Computed values

The (10$\bar{1}$0) facet of trigonal Ti$_3$Co$_2$Cu (space group P$\bar{3}$m1) (10.9 Å thin film) was studied in BEEF-vdW (remark: doubtful: it includes the strain energy of another functional's geometry), where its specific surface energy equals 2.2 J/m².
Within r²SCAN+rVV10, an aluminum atom occupying an indium lattice site ($\mathrm{Al_{In}}$) (next to 3 Co, 3 Cu and 3 In) in hexagonal CoCuIn$_2$ (space group P6/mmm) (1 in every 18 substituted) is found to have an electronic density of states near the Fermi level (within about 0.4 eV) of 0.363 states/eV per atom, a near-E$_F$ spin polarization of -27.61 %, a total magnetic moment per cell of 12.96 μ_B and a max. atomic spin moment m$_s$ of 1.625 μ_B.
Within r2SCAN, a phosphorus atom occupying a carbon lattice site ($\mathrm{P_{C}}$) (site 1 of 4) in trigonal Hf$_5$ZrC$_4$N$_2$ (space group P3m1) (1 in every 16 substituted) is found to have a cell length a of 3.286 angstrom, a c-axis lattice parameter of 16.08 angstrom, an average nearest-neighbor distance at the 6-coordinate dopant site of 2.422 angstrom and a lattice volume change on a per-atom basis of 1.765 %.
A rhenium atom occupying a gold lattice site ($\mathrm{Re_{Au}}$) (next to 10 Au and 2 Sn) in ζ′-Au$_5$Sn (1 in every 20 substituted) was studied in LDA (remark: doubtful: it includes the strain energy of another functional's geometry), where its substitutional energy equals 2.3 eV.
Ga substituting for Cd in KNaCdSnS4 (space group I-4) (1 in 4) was studied in MACE-MPA-0 (machine-learned potential), where its substitutional energy equals 0.0 eV.
Within N12, hexagonal Hf$_5$ZnSb$_3$ (space group P6$_3$/mcm) is found to have an electronic density of states near the Fermi level (within about 0.4 eV) of 0.472 states/eV per atom.
orthorhombic SrPdAs (space group Cmcm) was studied in SevenNet-0 (machine-learned potential), where its cell volume per atom equals 24 Å³ per atom.
orthorhombic ordered Mg$_{0.4}$Zn$_{0.6}$S (space group Imm2) was studied in LDA, where its calculated largest eigenvalue gap in the neighborhood of the Fermi level equals 2.293 eV and its calculated HOMO-LUMO energy gap ΔE$_{HL}$ equals 2.293 eV.
Sr2SiO4 (space group I4/mmm) was studied in HSE06+BSE, where its index of refraction at 589 nm (excitons included) equals 1.977. In the lab, Sr2SiO4 (phase not stated) shows a refractive index of 1.727 (at 656.3 nm, middle principal value).
tetragonal Ni$_2$AuCu (space group I$\bar{4}$m2) was studied in r2SCAN (remark: doubtful), where its formation energy from the elements equals 0.1 eV/atom.
Within r2SCAN, cubic HfFe$_5$ (space group F$\bar{4}$3m) is found to have an electronic density of states near the Fermi level (within about 0.4 eV) of 0.390 states/eV per atom, a near-E$_F$ spin polarization of -19.34 %, a polycrystalline shear modulus in the Voigt-Reuss-Hill approximation of 94.09 GPa, a Hill Young's modulus E$_H$ of 237.5 GPa, a stiffness matrix element C11 of 275.4 GPa and a stiffness matrix element C12 of 111.8 GPa.
Within HSE06, a nickel atom occupying a vanadium lattice site ($\mathrm{Ni_{V}}$) (site 1 of 4) in rhombohedral ZrTiV$_2$N$_4$ (space group R3m) (Ni doping level: 25%) is found to have a max. atomic spin moment m$_s$ of 1.604 μ_B.
The (101) facet of tetragonal V$_4$FeGe$_3$ (space group I4/mcm) (8.5 Å thin film) was studied in r²SCAN+rVV10 (remark: doubtful), where its specific surface energy equals 2.0 J/m².
Ga substituting for Tl in LiTlSe2 (space group I-42d) (1 in 8) was studied in HSE06, where its calculated largest eigenvalue gap in the neighborhood of the Fermi level equals 1.749 eV and its calculated HOMO-LUMO energy gap ΔE$_{HL}$ equals 1.749 eV.
The (110) facet of tetragonal BeSnSb$_2$ (space group I$\bar{4}$2d) (19.2 Å thin film) was studied in HSE06, where its calculated minimum direct band gap equals 0.751 eV.
Within N12, chalcopyrite CdGeP2 (space group I-42d) is found to have a calculated largest eigenvalue gap in the neighborhood of the Fermi level of 0.973 eV and a calculated HOMO-LUMO energy gap ΔE$_{HL}$ of 0.973 eV. As measured, it has a band gap of 1.72 eV (chalcopyrite, 300 K, direct, undoped).
Within PET-MAD-S 1.6 (machine-learned potential), YRh2PdGa4 (space group R-3m) is found to have a bulk modulus of 112 GPa.
A neutral In-on-Pd antisite (site 2 of 5) in Pd14InSb (space group P4/mmm) (32-atom cell) was studied in r2SCAN, where its mean radial shift ⟨Δr⟩ of the defect's first neighbours (negative if inward) equals 0.007 angstrom and its displacement d$_{max}$ of the most displaced host atom equals 0.034 angstrom.
monoclinic barium titanium oxide (BaTiO$_3$) (space group C2/m) was studied in HSE06, where its cell length a equals 14.08 angstrom, its unit cell dimension b equals 3.837 angstrom, its c-axis lattice parameter equals 6.688 angstrom, its ρ equals 4.689 g/cm^3, its mean nearest-neighbour distance equals 1.991 angstrom and its β angle of the conventional unit cell equals 113.9 deg. In experiments on BaTiO3 (P4mm), the density is 6 g/cm³ (300 K).
Within r²SCAN+SOC, a neutral gold vacancy ($\mathrm{V_{Au}}$) (10-fold site) in trigonal Sr$_2$Au$_6$Ge$_3$ (space group P31m) (33-atom simulation cell) is found to have an electronic density of states near the Fermi level (within about 0.4 eV) of 0.393 states/eV per atom.
Within r²SCAN+D3(BJ), a neutral tin vacancy ($\mathrm{V_{Sn}}$) (next to 6 Se) in monoclinic ZrSn$_2$SSe$_5$ (space group Cm) (27-atom simulation cell) (remark: doubtful: the cell, or its vacuum, may be too small for this result) is found to have a calculated HOMO-LUMO energy gap ΔE$_{HL}$ of 0.000 eV.
Within PET-OMAD-S (machine-learned potential), cubic LaYAgAl (space group F$\bar{4}$3m) is found to have a polycrystalline shear modulus in the Voigt-Reuss-Hill approximation of 17.60 GPa, a Hill Young's modulus E$_H$ of 47.94 GPa, a stiffness matrix element C11 of 67.61 GPa, a stiffness matrix element C12 of 53.10 GPa, a stiffness matrix element C44 of 31.37 GPa and a Poisson's ratio from the Hill-averaged bulk and shear moduli of 0.362.
The (100) facet of orthorhombic TiNiGeSi (space group Pmn2$_1$) (7.7 Å thin film) was studied in PBEsol, where its electronic density of states near the Fermi level (within about 0.2 eV) equals 0.532 states/eV per atom.
Within r²SCAN+SOC, hexagonal Sr$_2$Au$_2$PAs (space group P$\bar{6}$m2) is found to have a calculated E$_{gap}$ of 0.0 eV.
Within HSE06, In substituting for Mg in CsMg4Bi3 (space group P4/mmm) (1 in 16) is found to have a calculated largest eigenvalue gap in the neighborhood of the Fermi level of 0.469 eV and a calculated HOMO-LUMO energy gap ΔE$_{HL}$ of 0.000 eV.
An aluminum atom occupying an indium lattice site ($\mathrm{Al_{In}}$) in orthorhombic Sr$_8$MgIn$_2$ (space group Immm) (1 in every 6 substituted) was studied in PBEsol, where its electronic density of states near the Fermi level (within about 0.4 eV) equals 0.903 states/eV per atom.
Within vdW-DF2, the (001) surface of ZrCoGe (space group P4/nmm) (12.8 Å film) is found to have a work function Φ of 3.6 eV.
Within TPSS, the (110) facet of cubic strontium boride (SrB$_6$) (space group Pm$\bar{3}$m) (11.8 Å thin film) is found to have a work function Φ of 4.8 eV. Measurements on SrB6 (Pm-3m) find a work function of 2.67 eV (thermionic emission).
B2 PtAl (space group Pm$\bar{3}$m) was studied in LAK, where its k (193 nm) equals 1.503.
Within r²SCAN+D3(BJ), the (11$\bar{2}$0) facet of trigonal Hf$_2$Ta$_2$CN$_3$ (space group P$\bar{3}$m1) (7.7 Å thin film) is found to have an electronic density of states near the Fermi level (within about 0.2 eV) of 0.454 states/eV per atom.
rhombohedral ordered Mg$_{0.5}$Cd$_{0.5}$S (space group R3m) was studied in PBEsol, where its calculated largest eigenvalue gap in the neighborhood of the Fermi level equals 1.679 eV and its calculated HOMO-LUMO energy gap ΔE$_{HL}$ equals 1.679 eV.
A sheet of HfZr2TiTe8 (space group P2/m) (1 layer) was studied in rVV10, where its formation energy from the elements equals -0.6 eV/atom.